First-principles data

## Zr₂Si [No. 129]
AM05 results
remark: doubtful: it includes the strain energy of another functional's geometry
E_form: -0.7 eV atom⁻¹
measured: Zr2Si (I4/mcm): formation enthalpy = -210 kJ/mol, or -0.724 eV/atom (298 K)

## Ti4Ag [I4/mmm]
DFT (LDA) results
remark: doubtful: it includes the strain energy of another functional's geometry
E_form: 0.0 eV atom⁻¹

## Fe₄InGa [No. 164], superlattice with a 1 + 1 repeat
PET-OMat-S (machine-learned potential) results
E_form: 0.1 eV atom⁻¹

## Fe₂RuRhPt₂ [No. 99], superlattice with a 1 + 1 repeat
DFT-PBEsol results
remark: not the ground state
E_form: 0.0 eV atom⁻¹

## NbMo₂ [No. 164]
r2SCAN+SOC results
remark: doubtful: it includes the strain energy of another functional's geometry
E_form: -0.1 eV atom⁻¹

## Ti2HfTaC2N2 [Cm], 1 + 1 superlattice
DFT-r2SCAN results
E_form: -1.4 eV atom⁻¹

## YPt₂Pb [No. 194]
PET-OMat-S (machine-learned potential) results
E_form: -0.8 eV atom⁻¹

## Sc₃InSe₃S₃ [No. 146], superlattice with a 2 + 2 repeat
DFT-HSE06 results
E_form: -1.6 eV atom⁻¹

## Cr3Au [Pm-3n]
WC results
remark: doubtful: it includes the strain energy of another functional's geometry
E_form: 0.3 eV atom⁻¹

## VNiSi [P63/mmc]
DFT-r2SCAN results
E_form: -0.5 eV atom⁻¹

## SrGeO₃ [No. 221]
MACE-MPA-0 (machine-learned potential) results
E_form: -2.4 eV atom⁻¹

## Y6AsPTe4 [P21/m], 2 + 2 superlattice
DFT-r2SCAN results
E_form: -1.7 eV atom⁻¹